compound  space group  system  method  remark  result
elementary step RuH2(PF3)2* + * → RuH(PF3)2* + H* on RuAl(100) with Al termination  -  -  harmonic transition-state theory on rev-vdW-DF2  this method missed its lab check on barriers  log10 of the forward rate constant in s⁻¹ at 200 °C 0.4; log10 of the forward rate constant in s⁻¹ at 300 °C 2.7; log10 of the forward rate constant in s⁻¹ at 400 °C 4.3; log10 of the reverse rate coefficient in s⁻¹ per surface site at 300 °C, for unit coverages of the reacting species 7.5
Si–O bond-breaking reaction in the etching of SiO2 by aqueous OH⁻ with N(CH3)4⁺, modeled by the Si(OSiH3)2(OH)-OSiH3 cluster  -  1 M pre-complexed etchant, +3 explicit H2O, associative route  r2SCAN-D4/SMD//B3LYP-D4  this method missed its lab check; the change with temperature is unreliable  common logarithm of the transition-state theory (TST) rate per bond per second with 1 molar pre-associated etchant at 80 °C 2.9
hydroxylated m-ZrO2(-111) with 4.5 × 10¹⁴ bridging OH/cm²  -  reaction O-[C5H13O2Si]* + MoO2Cl2 → O-MoO2Cl* + [C5H13O2Si]Cl* at a full inhibitor layer of trimethoxy(propyl)silane (bound by Si(nPr)(OMe)3 + H* → SiC5H13O2* + CH4O; 2.3 per nm²), less one molecule per cell,, 1.33 nm² supercell  r2SCAN+rVV10  not checked against measurements  apparent activation energy relative to the separated reactants -0.36 eV; activation barrier from the adsorbed state 2.15 eV; energy of the adsorbed products relative to the separated reactants -1.43 eV
BN  F-43m  Si on B's site next to a vacancy of N, charge +2  r2SCAN  such values missed their lab check  N 1s core-electron binding energy shift ΔCEBE referenced to defect-free bulk (initial-state model, mean of 3 atoms at a distance of 2.1 Å from the defect centre) 1.36 eV; N 1s core-electron binding energy shift ΔCEBE referenced to defect-free bulk (initial-state model, mean of 6 atoms at a distance of 2.6 Å from the defect centre) 1.63 eV; N 1s core-electron binding energy shift ΔCEBE referenced to defect-free bulk (initial-state model, mean of 3 atoms at a distance of 3.1 Å from the defect centre) 1.54 eV
the reaction PO* → O* + P* on Rh(111)  -  -  RPBE//rev-vdW-DF2  not checked against measurements  ΔE_rxn (species adsorbed separately) 0.50 eV
clean Ru(0001) surface  -  reaction Ru(EtCp)2 → C14H17Ru* + H* (by C-H scission; Ru(EtCp)2 = bis(ethylcyclopentadienyl)ruthenium) at a full inhibitor layer of benzotriazole (bound by benzotriazole → C6H5N3*; 1.9 per nm²), less one molecule per cell,, 1.57 nm² slab cell, gas phase at 10 Pa  transition-state theory on r2SCAN+rVV10  not checked against measurements; with estimated vibrations  Arrhenius activation energy of the surface reaction starting from the adsorbed state at 250 °C 0.09 eV; log10 of the pre-exponential factor for the reaction from the adsorbed state in s⁻¹ at 250 °C 13.1; lg(k/s⁻¹) for the reaction starting from the adsorbed state, 250 °C 12.2; log kb (base 10, backward reaction, s⁻¹) at 250 °C 6.2; log10 of the reactive uptake coefficient at 250 °C 0.0
bare W(110)  -  reaction [C2H3O2]* + WCl5 → Cl* + [C2H3O2]WCl4* at a full inhibitor layer of acetic acid (bound by AcOH → C2H3O2* + ½ H2; 7.4 per nm²), less one molecule per cell,, 1.48 nm² cell, gas at 10 Pa  transition-state theory on r2SCAN+rVV10  not checked against measurements; a structure isn't fully relaxed; an upper limit; each molecule is taken to wait as the bound ion; from a constrained structure, not a true saddle; the true top may be higher; with estimated vibrations  log10 of the reactive uptake coefficient at 400 °C -10.8
dissociation of gaseous Rh(OH)3⁻ into Rh(OH)2⁻ and OH  -  -  ωB97M-V//ωB97X-D3(BJ)  not checked against measurements  dissociation energy (T = 0 K) 2.84 eV